CaHf4N6 in Cmcm, no. 63 was studied in r2SCAN shifted to the HSE06 gap, where its calculated onset above band gap equals 0.16 eV, its onset of direct absorption at 10 per μm equals 2.61 eV, its direct absorption at 589 nm equals 4.7 per μm and its efficiency of an ideal solar cell 0.5 μm thick by direct absorption equals 25.0 %.